Within GGA-PBEsol, AuScS2 (R-3m) is found to have a hole effective mass (harmonic mean over directions) of 0.382 m₀, a G_H of 17.21 GPa, a Young's modulus E in the Hill approximation of 47.72 GPa, a C11 of 78.21 GPa and a C12 of 35.13 GPa.